crystal; space group; case; method; number of unpaired electrons (q = +1); number of unpaired electrons (q = 0)
YNiSb; F-43m; Sb vacancy; r2SCAN with HSE06 band edges; 0.00; 1